Simulation summary

| crystal | case | functional | remark | kinetic energy of the substrate at t = 1.3 fs [eV] | kinetic energy of the substrate at t = 8.9 fs [eV] | kinetic energy of the substrate at t = 16.5 fs [eV] | kinetic energy of the substrate at t = 24.2 fs [eV] | kinetic energy of the substrate at t = 32.7 fs [eV] | kinetic energy of the substrate at t = 43.6 fs [eV] |
|---|---|---|---|---|---|---|---|---|---|
| Si(100)-(2×1), with one Cl on each dimer atom | one impact of a neutral 50 eV Xe atom, incident along the normal, aimed at a point 0.1 Å from the highest Si atom, on a line that passes 0.75 Å from Cl 1.9 Å above the top and 0.10 Å from Si at the top, slab at 0 K, depths below the host's highest atom, negative above it | r2SCAN molecular dynamics | one trajectory, not a mean | 0.00 | 0.00 | 0.01 | 0.41 | 6.17 | 22.53 |